Calculated properties

Crystal; Space group; System; Functional; Remark; Surface energy [J/m2]
F3 In1 Mn1; Ama2; (100) facet, 8.1-Å-thick slab; HSEsol; "not the ground state; doubtful: it includes the strain energy of another functional's geometry"; 0.2
Al1 Ca6 Ga1; I4/mmm; (100) facet, 5.2-Å-thick slab; DFT (r2SCAN); -; 0.6
LaZn5Ga2; Immm; (010) surface, 14.1 Å film; HSE12s; doubtful: it includes the strain energy of another functional's geometry; 1.0
HfIrCoAl; F-43m; (110) surface, 8.7 Å film; DFT (PBEsol); -; 2.1
Co8 Pt3; C2/m; (100) facet, 11.7-Å-thick slab; PET-OMat-S (machine-learned potential); -; 2.4
Mg3Sc3Pd2Au; P-62m; (10-10) surface, 6.2 Å film; DFT (r2SCAN); -; 1.3
Lu1 Na1 O2; R-3m; (10-10) facet, 9.5-Å-thick slab; r²SCAN+D3(BJ); doubtful: it includes the strain energy of another functional's geometry; 2.1
Ag4Al5; P-1; (010) surface, 8.5 Å film; EAM (force field); -; 1.1